tetragonal La4O3 in I4/mmm
functional: HSE06 hybrid DFT
calculated E_gap: 0.00 eV

hexagonal InCu2AgAu2 in P-6m2
functional: DFT-LDA
spectral reflectance at 589 nm: 45.06 %
refractive index n (λ = 589 nm): 2.125
optical extinction coefficient at a wavelength of 589 nm: 2.389
refractive index n (λ = 193 nm): 1.431
optical extinction coefficient at a wavelength of 193 nm: 1.594

tetragonal SnNiIr2 in P4/mmm
functional: AM05
ΔHf: -0.04 eV per atom

cubic Rh3Cr in Pm-3m, biaxially strained by +1% in the (001) plane
functional: DFT-LDA
volume per atom: 12.9 A^3/atom